Computed values

TASK run on V_N defect in the interface region of Si3N4 on GaN(1-100), depth 1.6 Å in GaN from interface 2, 4 Ga nearest neighbours (remark: one site in one model; a charge may be bound only by the small cell; the same calculation in HSE06 missed its lab check) finished: effective correlation energy U (charge -2) = -0.16 eV
rev-vdW-DF2 run on reaction MoF2* + H* → MoF* + HF* on Mo/Si-terminated tetragonal MoSi2(110) (remark: this method puts whole depositions too far uphill) finished: reaction energy (each species adsorbed separately) = 1.23 eV
r²SCAN run on germanium, vacancy–hydrogen complex (Vac_Ge–H_i), lowest-energy configuration for each charge state finished: lowest principal value of the elastic dipole (positive if it expands the crystal) (charge 0) = -12.3 eV, middle principal value of the elastic dipole (positive if it expands the crystal) (charge 0) = -3.6 eV, highest principal value of the elastic dipole (positive if it expands the crystal) (charge 0) = 3.4 eV
r²SCAN+rVV10 run on (2×1)-reconstructed Si(001) with all other surface sites left bare, band of the bend of CH bonded to three Si (2 modes per cell) at the reacting site before the step Cl* + H* → HCl(g) (at neighbouring atoms of two dimers in one row (Si-Cl and C-H)), simulation cell of 2.4 nm² finished: harmonic wavenumber (intensity-weighted mean) = 929 cm-1, harmonic wavenumber with D in place of H = 712 cm-1
binary-encounter-Bethe (BEB) theory on G0W0 levels//ωB97X-D3(BJ) run on gaseous XeF3, name: xenon trifluoride (remark: not checked against measurements) finished: electron-impact ionization rate coefficient (Maxwellian electrons, kT = 2 eV) = 4.2e-17 m³/s, electron-impact ionization rate coefficient (Maxwellian electrons, kT = 3 eV) = 5.8e-16 m³/s, electron-impact ionization rate coefficient (Maxwellian electrons, kT = 5 eV) = 5.6e-15 m³/s, electron-impact ionization rate coefficient (Maxwellian electrons, kT = 10 eV) = 4e-14 m³/s
PBEsol ΔSCF on r²SCAN+rVV10 geometries run on bare (0001)-oriented ruthenium surface, C atom (bonded to 3 H and C; one of 2 alike) of intact adsorbed HNEt2, coverage 0.99 × 10¹⁴ cm⁻² (remark: its lab check passed, but had no case like this) finished: core-level C 1s binding energy (from the Fermi level, calibrated to one measured line) = 284.59 eV
LAK on r²SCAN geometries run on Te-doped GaAlAs2 (P-4m2, 3.12% of As sites substituted, 6.8×10²⁰ cm⁻³), neutral dopants arranged periodically in an ordered alloy, fixed undoped r2SCAN cell, without spin-orbit interaction (remark: not checked against measurements; the sampled k-points may miss some valleys) finished: Fermi level above the conduction band edge = 0.374 eV
r²SCAN+rVV10 run on Ge4Se3S (P-1), germanium-site rhodium, at the 2i position of the ordered alloy, a site surrounded by 1 S and 2 Se atoms at 2.53 Å on average finished: distance from the Rh atom to its nearest neighbour, Ge (charge -3) = 2.36 Å, displacement of the Rh atom from the lattice site (charge -3) = 0.96 Å
LC-ωPBE-D3(BJ)/SMD//B3LYP-D4 run on Si–Si bond oxidation in SiH2(SiH3)-SiH3 (Si cluster model) by aqueous HO2⁻, explicit solvation by 4 extra waters, 1 molar etchant, oxidation in more than one elementary step (remark: this method missed its lab check) finished: Gibbs energy of the reactant complex relative to the separated reactants (25 °C) = 17.6 kJ/mol, Gibbs energy of the first transition state relative to the separated reactants (Si-O forms, 25 °C) = 37.9 kJ/mol, Gibbs energy of the intermediate relative to the separated reactants (with the bond whole, 25 °C) = 23.1 kJ/mol, Gibbs energy of the second transition state relative to the separated reactants (Si-O forms, Si-Si breaks, O-O breaks and H transfer, 25 °C) = 73.7 kJ/mol, Gibbs energy of the product complex relative to the separated reactants (25 °C) = -482.7 kJ/mol
DD-r²SCAN run on α-quartz silicon(IV) oxide, germanium–sodium complex (Ge_Si–Na_i), spin magnetic moments of 1 and 0 μB in charge states 0 and -1, respectively, metastable in charge state 0 (remark: it has rearranged away from the named sites; one charge is never the lowest (negative U)) finished: mass-weighted displacement ΔQ between the charge states (0/-1) = 3.12 amu^½ Å, largest displacement of an atom between the charge states (0/-1) = 0.20 Å
HSE06 run on amorphous SiO2 on amorphous InGaZnO4, In atom (bonded to 5 O at 1.96 to 2.47 Å; 5.2 Å from the defect's centre; 0.3 Å into the amorphous SiO2 from the interface) at an O vacancy with added N (charge +5; 0.9 Å into the amorphous InGaZnO4 from the interface) in a stack (remark: one small model of the interface; includes a wider rearrangement of the stack; an unsure alignment; atoms move off their sites) finished: intrinsic-atomic-orbital (IAO) charge of In (ground state) = 1.37 e
rev-vdW-DF2 run on reaction RhCp(CO)* → Rh(CO)* + (Cp)* on Rh(100) (remark: this method missed its lab check; a ligand is bound by another atom than usual; an adsorbate's ring lies on the surface, and has nearly left its metal) finished: activation barrier from the adsorbed reactant = 0.58 eV
B3LYP-D4/C-PCM run on scission of the B–O bond in the borosilicate glass model cluster B(OH)2-OSi(OH)3 by aqueous HF2⁻, 4 additional explicit H₂O, etchant at 1 mol L⁻¹, associative reaction path (remark: this method missed its lab check) finished: Gibbs energy rise at 25 °C (between the two points that set ωB97M-V's barrier) = 25.1 kJ/mol
RPBE run on H diffusion along the Σ11 (113)[1-10] symmetric tilt grain boundary in bcc Mo (remark: the same calculation in r2SCAN missed its lab check) finished: migration barrier of the interstitial H (along [1-10]) = 0.30 eV, migration barrier of the interstitial H (along [33-2]) = 1.09 eV
harmonic transition-state theory on rev-vdW-DF2 run on IrF6* → IrF5* + F* on Ir(111) precovered with 4.8 C2H5/nm², A = 1.03 nm² (remark: this method missed its lab check on clean surfaces' barriers; may be too fast, as any rise to the separated fragments isn't counted) finished: log10 of the forward rate constant in s⁻¹ (200 °C) = 5.1, log10 of the forward rate constant in s⁻¹ (300 °C) = 6.4, log10 of the forward rate constant in s⁻¹ (400 °C) = 7.3, log10 of the reaction probability per collision from the gas (300 °C, if the layer doesn't block it) = 0.0
PBE0-D3(BJ)/SMD//B3LYP-D4 run on the aqueous cleavage of the Si-H bond of SiH-H on an edge of a ten-atom cage cut from silicon and capped with H, as on a (100) face (a cluster model of silicon) by F⁻ with NH4⁺, 3 further explicit waters, etchant at 1 mol/L, its parts already together, direct path with no adduct (remark: this method missed its lab check; a lower path may exist) finished: Gibbs energy barrier at 25 °C (largest rise from the reactants or any minimum reached first) = 92.2 kJ/mol, log10 of the Eyring rate per bond in s⁻¹ (25 °C, 1 mol/L of preassociated etchant) = -3.4
HSE06-D3(BJ)//r²SCAN+rVV10 with a ωB97M-V cluster correction run on otherwise H-covered diamond(110), reaction SiH3* → SiH2* + H* (decomposition of an adsorbed fragment; the group's H moves to a surface C atom that is bonded to its site) at two bonded surface atoms (C-SiH3 and bare C), 1.07 nm² cell (remark: not checked against measurements; the reference surface relaxed to a lower form) finished: reaction energy = -0.16 eV
DD-PBE0 run on amorphous gallium zinc oxide (1:2 Ga:Zn) with one O replaced by N, O site, original bond lengths 1.77 Å (Ga), 1.90 Å (Zn), 1.96 Å (Zn) (remark: a learned potential made the glass; not checked against measurements, and a related check on crystals missed; one site in one model) finished: transition level below conduction band (+1/-1) = 1.35 eV, transition level above valence band (+1/-1) = 2.63 eV
HSE06 run on rutile titanium(IV) oxide, titanium-site tungsten, total magnetic moment 0 μB for q = +2 and 1 μB for q = +1 (remark: depends on the cell's size; the host also self-traps holes; from an extrapolated curve; such barriers missed their lab check, and real ones can be far lower) finished: Marcus capture barrier (hole capture at charge +1) = 1.06 eV
PBEsol on HSE06 geometries run on antiferrodistortive strontium titanium oxide, titanium-site manganese, charge -2, spin 5/2, about Ci symmetry, nucleus: O with 1 Ti at 1.81 Å, 1 Mn at 2.08 Å and 4 Sr at 2.66 to 2.85 Å, 2.08 Å from the atom with the most spin, mean of 6 alike (remark: some of the distortion may be the host's own) finished: isotropic ¹⁷O hyperfine coupling a = -9.56 MHz, axial ¹⁷O hyperfine coupling b (A∥ = a + 2b) = -1.05 MHz, net spin on the atom (in its Voronoi cell) = 0.055 electrons
r²SCAN ΔSCF on r²SCAN+rVV10 geometries run on bare AlN(10-10), surface N atom (bonded to 4 Al; 0.1 Å below the adsorbate-free surface's top heavy atom) beside reacted MoF6 (split into F4Mo (on Al and N) and 2 × F (on Al)), coverage 1.08 per nm² (remark: its lab check passed, but had no case like this; other products may be lower) finished: core-level N 1s binding energy (from the vacuum level of the adsorbate-free surface, calibrated to one measured line) = 400.92 eV, core-level N 1s binding-energy shift (relative to the substrate's own line) = -0.18 eV, initial-state part of the N 1s shift (relative to the substrate's own line) = -0.35 eV, final-state (screening) part of the N 1s shift (relative to the substrate's own line) = 0.17 eV
r²SCAN+rVV10 with HSE06 band edges run on magnesium cadmium telluride (Mg3CdTe4) (P-43m), cadmium-site potassium, ordered phase of the alloy, optimal growth conditions for incorporation, chemical potentials of -2.04 eV (K) and -0.94 eV (Cd) relative to their elemental references (remark: not converged with the cell's size; not checked against measurements) finished: formation energy with Fermi level at valence band top (charge -1) = 2.67 eV, formation energy with Fermi level in mid gap = 1.30 eV
r²SCAN+rVV10 with spin–orbit coupling run on C on N's site beside a vacancy of N in free-standing monolayer h-BN (remark: the conduction band edge is a weakly bound state; such values missed their lab check) finished: transition level below conduction band (+1/0) = 5.09 eV, transition level below conduction band (0/-1) = 1.01 eV
ωB97X-D3(BJ) run on the reactant complex of the gas-phase protolysis Ti(NH2)F3 + NH3 → Ti(NH2)2F2 + HF, singlet finished: entropy at 298 K and 1 bar relative to the separated reactants = -151.4 J/(mol K), total Hirshfeld charge on the first reactant's atoms = -0.27 e